{"compound": "PtNi3Ge2Si2", "space_group": "Pm", "method": "PBE", "remark": "doubtful: it includes the strain energy of another functional's geometry", "formation energy [eV/atom]": -0.42}
{"compound": "hafnium zirconium carbide Hf3ZrC4", "space_group": "No. 221", "method": "MACE-MPA-0 (machine-learned potential)", "formation energy [eV/atom]": -0.99}
{"compound": "zinc hafnium oxide ZnHfO3", "space_group": "No. 161", "method": "MACE-MPA-0 (machine-learned potential)", "remark": "doubtful", "formation energy [eV/atom]": -2.80}
{"compound": "strontium calcium ruthenium oxide SrCaRu2O6", "space_group": "No. 44", "method": "PBEsol", "formation energy [eV/atom]": -1.89}
{"compound": "Ge5S2Se3", "space_group": "C2/m", "method": "PBEsol", "formation energy [eV/atom]": -0.26}
{"compound": "double perovskite ReBa2LiO6", "method": "PBEsol", "formation energy [eV/atom]": -2.46}
{"compound": "In4SeS3", "space_group": "No. 164", "system": "ordered P-3m1 structure with 17% unlike-atom pairs", "method": "revPBE+D3(BJ)", "remark": "doubtful: it includes the strain energy of another functional's geometry", "formation energy [eV/atom]": -0.56}
{"compound": "GeSn5N8", "space_group": "I-4", "method": "PET-OMat-S (machine-learned potential)", "formation energy [eV/atom]": 0.24}
{"compound": "BiSb3Se4Te2", "space_group": "No. 160", "method": "LDA", "remark": "doubtful: it includes the strain energy of another functional's geometry", "formation energy [eV/atom]": -0.27}
{"compound": "iron indium oxide FeIn2O4", "space_group": "No. 74", "method": "PBE+U", "formation energy [eV/atom]": -1.83}
{"compound": "cubic CsSnI3", "space_group": "Pm-3m", "method": "PBE", "formation energy [eV/atom]": -1.07}
{"compound": "Mn3PtZn4 intermetallic", "space_group": "No. 65", "method": "SevenNet-l3i5 (machine-learned potential)", "formation energy [eV/atom]": -0.11}